- PbInBr2Cl [Cmcm]: r²SCAN+rVV10 formation energy from the elements -1.02 eV per atom
- ScAl3N4 [Cm], Sc vacancy: r²SCAN with HSE06 band edges (remark: further charges may be stable) transition level ε(-/2-) measured from the VBM 2.68 eV, transition level ε(-/2-) measured down from the CBM 2.35 eV, transition level ε(2-/3-) measured from the VBM 3.18 eV, transition level ε(2-/3-) measured down from the CBM 1.85 eV
- zinc-blende BAs, Ta_{i} diffusion, neutral, unpaired electrons: 1: RPA+ on r²SCAN's orbitals (remark: this method missed its lab check) E_mig for diffusion in three dimensions 3.15 eV
- Sb3TeI4Cl3 [P3m1]: r²SCAN+rVV10 hull distance 52 meV per atom, cohesive energy of the solid 2.43 eV per atom, ρ 4.53 g cm⁻³, ΔHf (incl. SOC) -0.540 eV per atom